First-principles data

Calculations on monoclinic NbTaO5 (P2/m) with r2SCAN yield a b lattice parameter of 3.557 Å, a c lattice constant of 12.16 Å and a lattice angle β of the conventional cell of 90.02 degrees.